First-principles data

the gas-phase dissociative electron attachment e⁻ + GeMe2Cl2 → GeMeCl2⁻ + CH3 by CCSD(T)//ωB97X-D3(BJ) (remark: not checked against measurements) -> 0 K thermochemical limit for the reaction 0.53 eV
amorphous oxide with a metal composition of In:Ga:Zn = 2:1:1, O atom (neighbours Ga at 2.01 Å (which has 4 O), In at 2.14 Å (6 O), In at 2.23 Å (5 O), In at 2.35 Å (6 O); 2.87 Å from the defect) at an O vacancy (charge +1; the missing O was bonded to 1 In, 1 Ga and 1 Zn; nearest metals Ga at 1.8 Å, In at 2.3 Å, Zn at 2.6 Å, Ga at 3.4 Å and Zn at 3.5 Å) by LAK on r2SCAN geometries (remark: not checked against measurements; a learned potential made the glass; it may ionize in a larger cell; this form is never the stable one in HSE06) -> contact hyperfine parameter for O-17 -60.9 MHz, smallest-magnitude principal component of the oxygen-17 hyperfine interaction -53.2 MHz, ¹⁷O hyperfine coupling Ayy (intermediate-magnitude principal value) -53.4 MHz, ¹⁷O hyperfine tensor eigenvalue of greatest magnitude -76.0 MHz
gas-phase ion-pair formation e⁻ + B(OiPr) → B⁻ + OiPr⁺ (rearranged) + e⁻ by r2SCAN-D4//ωB97X-D3(BJ) (remark: not checked against measurements) -> 0 K thermochemical limit for the reaction 11.25 eV
Y,Ta-codoped polar orthorhombic ZrO2 (Pca2₁) with 12.5% Y and 12.5% Ta on the cation sites, stress-free, one quasi-random Zr24Y4Ta4O64 cell, uniform polarization reversal through the tetragonal structure by r2SCAN+rVV10 -> volume per cation site (TS) 34.31 Å3, calculated band gap (at the transition state) 4.23 eV